Sn3TeSe8, sheet / HSE06 hybrid DFT / ionisation energy: 5.90 eV